Computed values

| formula | symmetry | case | theory | calculated largest energy gap near the Fermi level [eV] | calculated HOMO-LUMO energy gap ΔE_HL [eV] |
|---|---|---|---|---|---|
| Rb₄SSe | No. 166 | Cs substitutional on Rb (10-fold site), sublattice concentration 1/16 | DFT (r2SCAN) | 2.237 | 2.237 |